Sc3Si2 (space group P4/mbm) / PBEsol / phonon-limited resistivity at 300 K: 58.7 μΩ cm
LaNiZnGe (space group R3m) / PBEsol / phonon-limited resistivity at 300 K: 49.9 μΩ cm
Sr2LaAl9 (space group R-3m), in the Ca2LaAl9 lattice / PBEsol / phonon-limited resistivity at 300 K: 29.9 μΩ cm
AgAl7 (space group Fmmm) / PBEsol / phonon-limited resistivity at 300 K: 6.2 μΩ cm